First-principles data

Calculations on a suspended (0001)-oriented film, 1.12 nm in thickness, of Re (rhenium) (P63/mmc) (5-atomic-layer-thick film) with PBEsol + non-self-consistent spin-orbit coupling on rescaled r2SCAN geometries yield a g(E_F), electronic density of states per atom at the Fermi level of 0.778 states/(eV atom).
Calculations on fluorine diffusion in the Ir lattice with PBEsol (remark: the same calculation in r2SCAN missed its lab check) yield a relative stability of substitutional F (energy above the lowest-energy F state there) of 0.00 eV, a substitutional fluorine–iridium vacancy pair energy relative to the most stable fluorine state there of 0.64 eV and an interstitial fluorine energy relative to the most stable fluorine state there of 2.54 eV.
Calculations on a single Ta adatom at a B step (with a triangular microfacet) of Ru(0001) with r2SCAN+rVV10 (remark: the program warned about an electronic state; the slab's magnetism may be an artefact) yield an energy at the lower step edge relative to the terrace of -0.812 eV.
With rev-vdW-DF2, we obtain for the formation of N(CH3)2* and NH2* from (CH3)2NNH2* on molybdenum (110) precovered with CO at an areal density of 10.7 × 10¹⁴ cm⁻² (cell cross-section 1.12 nm^2) (remark: this method missed its lab check on clean surfaces' barriers; any barrier to entering the layer is left out) an energy of the activated complex relative to the reactant in the gas phase of -0.16 eV.
Calculations on the etch step (*O)3Si(NH2) + H2O(g) → (*O)2Si(NH2)(OH) + *OH (H2O breaking the Si-O back bond) on α-cristobalite SiO2(101) with 4.9 NH2 per nm² (1.63 nm² cell) with HSE06-D3(BJ)//r2SCAN+rVV10 with a CCSD(T) cluster correction (remark: not checked against measurements; the surface is metastable, as it has a lower form) yield an E_ads = E(surface + reactant) − E(surface) − E(reactant) of -0.46 eV and a reaction energy from separated reactants to product of 0.04 eV.
Calculations on an ordered monolayer of the phosphonic acid C12H11O3P (R-PO(OH)2 → RPO3H* + ½ H2, R = biphenyl-4-yl) on bare RuAl(110) (3.99 molecules per nm², 2 per cell) with rev-vdW-DF2 (remark: not checked against measurements; r2SCAN+rVV10's magnetism here may be an artefact) yield an energy change per molecule on reaction of the gas with the uncoated surface (negative if energy is released) of -2.56 eV, an energy change per unit area on reaction of the gas with the uncoated surface (negative if energy is released) of -10.2 eV/nm² and a Φ_bare of 4.94 eV.
Calculations on Zr on Ta's site in TaN (P-62m) (the lowest of the inequivalent sites, rich limits set by the pure elements or spontaneous vacancies, ignoring other compounds) with r2SCAN (remark: not checked against measurements; may not be converged with the cell's size) yield a dissolution energy of Zr from bulk Zr (Ta-rich) of -1.45 eV and a dissolution energy of Zr from bulk Zr (N-rich) of -4.15 eV.
With ωB97M-V//ωB97X-D3(BJ), we obtain for the entrance-channel complex of the gas-phase Al(CH3)2Cl + PH3 → Al(CH3)(PH2)Cl + CH4 protolysis (singlet state) (remark: not checked against measurements) a H_rel (298 K, separated reactants as zero) of -44.8 kJ mol⁻¹.
Calculations on the reaction Zr-O + CH3OH → Zr-OCH3 + H-O of one molecule with one Zr-O bond in amorphous ZrO2 (at one 2.01 Å bond picked for a low transition state, with the attacked Zr bonded to 7 O, and the leaving O to 2 Zr at an angle of 150° to the bond) with PBE0-D3(BJ) on r2SCAN+rVV10 geometries (remark: a learned potential made the glass; the molecule falls apart with no barrier) yield a computed product-state energy gap of the cell at the Gamma point of 5.95 eV.
Calculations on P(O) in monoclinic gallium(III) oxide (O site surrounded by 3 Ga atoms averaging 1.91 Å away, m_tot(q = +3) = 0 μB, m_tot(q = +2) = 1 μB, q = +3 not in its ground-state configuration) with DD-r2SCAN (remark: it has rearranged away from the named sites; a lower electronic state was found; one charge is never the lowest (negative U); such values missed their lab check) yield a relaxation energy in charge state +3, from the equilibrium geometry of charge state +2 of 2.59 eV.
Calculations on a single Al adatom at a type-A step edge (square microfacet) of Co(0001) with r2SCAN+rVV10 yield an energy at the lower step edge relative to the terrace of -0.730 eV.
Calculations on an O atom (bonded to 1 Zn at 2.06 Å and 3 Hf at 2.15 to 2.20 Å; 4.7 Å from the defect's centre; 2.6 Å into the amorphous HfO2 from the interface) at an O vacancy (charge +2; 5.8 Å into the amorphous HfO2 from the interface) in a stack of amorphous HfO2 on an amorphous InGa3Zn2O8 substrate with PBEsol ΔSCF on HSE06 geometries (remark: atoms' shifts narrowly missed their lab check; one small model of the interface) yield an O 1s chemical shift from the average binding energy in the bulk-like region of the amorphous HfO2 in the absence of the defect of 0.94 eV, an initial-state O 1s CLS vs. the mean line of the defect-free a-HfO2 interior of 0.98 eV and an O 1s CLS, screening part (ref. mean line inside defect-free a-HfO2) of -0.04 eV.
With r2SCAN, we obtain for Hf0.5Zr0.5O2 in the monoclinic P21/c phase with cation-site fractions of 6.25% Gd and 3.12% Ge and a compensating O-site vacancy fraction of 1.56% (σ = 0, single SQS configuration, Zr15Hf14Gd2GeO63) (remark: not checked against measurements) a ⟨ε_∞⟩ of 4.61.
Calculations on an extra Y atom in organosilicate glass (SiCOH) with one methyl group to three Si (q = 0, ensemble mean over amorphous models, lowest-energy site in each) with r2SCAN (remark: this method missed its lab check; the glass is a bond-switching model) yield a d_NN of Y of 2.07 Å.
With ωB97X-D3(BJ), we obtain for the transition state of the gas-phase reaction CoCp2 + SiF(OSiH3)3 → CoCpF + Si(OSiH3)3(cyclo[CHCHCHCHCH]) (doublet path; second reactant: a molecular model of a fluoride; surface modeled: silica) (remark: spin-contaminated) a Si-C distance (forming bond) of 2.29 Å and a BO_Mayer(Si–C) of the forming bond of 0.50.
With r2SCAN+rVV10, we obtain for the removal of one surface atom as GeF4(g) on Si0.5Ge0.5(100) with the buckled-dimer p(2×2) reconstruction, originally bare, with an adsorbed HF density of 4.9 nm⁻² (1.23 nm^2 surface supercell) (remark: not checked against measurements; a rebuilt layer, which a real surface needn't reach; an upper bound; one random arrangement of the alloy) a ΔE_rem (minimum over sites found, any ligands supplied by the surface) of 6.95 eV.
Calculations on an N atom (in C8H21N2Sn; bonded to 2 C and Sn, and to Zn of the surface; one of 2 alike) of the adsorbed product of the step O-H* + Sn(tBu)(NMe2)3 → O-Sn(tBu)(NMe2)2* + HNMe2 on hydroxylated wurtzite ZnO(0001) surface with 5.6 OH per nm² in bridge sites (surface coverage 0.92 nm⁻²) with HSE06 ΔSCF on r2SCAN+rVV10 geometries (remark: not checked against measurements; the slab has an unscreened polarization field; the product may have lower forms) yield a core-level N 1s binding-energy shift (relative to N bonded to 2 C and Sn in gaseous Sn(tBu)(NMe2)3) of -1.74 eV.
With HSE06, we obtain for the Ba(Hf)-Nb(Hf) complex in monoclinic hafnia (P21/c) (ground-state configuration in each charge state) (remark: not checked against measurements) a change in charged-state formation energy at E_F = VBM, q = -1, hydrostatic ΔV/V = -1.5% of 306 meV, a change in charged-state formation energy at E_F = VBM, q = -1, hydrostatic ΔV/V = +1.5% of -325 meV, a strain-induced shift in formation energy under +2% in-plane biaxial strain on (001), q = -1, E_F = E_VBM of -708 meV, a formation energy relative to the unstrained crystal at -1% strain under [100] uniaxial stress, charge -1, Fermi energy at the valence band edge of 142 meV and a formation energy relative to the unstrained crystal at +1% strain under [100] uniaxial stress, charge -1, Fermi energy at the valence band edge of -156 meV.
Calculations on single CO molecule + free-standing monolayer h-BN with an 16-atom, four-ring pyrene-shaped pore and 10 rim atoms each terminated by one H (relaxed defect with distinct sides, one designated upper) with HSE06-D3(BJ) on r2SCAN+rVV10 geometries (remark: r2SCAN+rVV10 missed its lab check on the few such cases measured) yield an E_ads,phys (upper side, < 0 if bound) of -0.129 eV.
Calculations on a Si vacancy with added 2 H near the interface of HfO2 on Si(001) (3.1 Å into the Si from interface 1, the upper (001) face of Si against HfO2) with HISS (remark: one site in one model; includes a wider rearrangement of the stack; the carrier is trapped on other atoms nearby; not checked against measurements) yield a binding energy of 2 H relative to free atoms (positive = bound), in charge state +1 before and after of 5.01 eV.
Calculations on a single C atom adsorbed on Zr(0001) with PBEsol yield a d_min(adatom–Zr) at the saddle point of the lowest-energy hopping path of 2.10 Å, an elevation above the unadsorbed surface's outermost atom at the activated state of the easiest hop of 0.87 Å and a magnitude of the adatom's Hirshfeld spin moment at the transition state of the lowest-barrier hop of 0.00 μB.
Calculations on gaseous GeH3(iBu) (name: isobutylgermane) with G0W0@ωB97X-D3(BJ)//ωB97X-D3(BJ) (remark: not checked against measurements) yield a vertical ionization energy from occupied level 12 (counted from the HOMO, degenerate levels as one) of 22.3 eV and a vertical ionization energy from occupied level 13 (counted from the HOMO, degenerate levels as one) of 25.5 eV.
Calculations on the gas-phase dissociative electron attachment e⁻ + LaCp2H → LaCp2 + H⁻ with B2GP-PLYP-D3(BJ)//ωB97X-D3(BJ) (remark: not checked against measurements) yield a thermochemical onset at 0 K of 2.32 eV.
Calculations on the Ru-F complex (substitutional Ru and off-center substitutional F on two Al sites) in Al (aluminum) (Fm-3m) (108-site cell, d_pair = 3.42 Å, site-to-site distance 2.82 Å, 1 host neighbor in common, CN(F–Al) = 3) with PBEsol on rescaled r2SCAN geometries (remark: the same calculation in r2SCAN missed its lab check on indium's pairs in Cu and Ag; may include binding to the vacancy beside F; may not be converged with the k-mesh) yield an E_bind (> 0 attractive, < 0 repulsive) of -0.022 eV.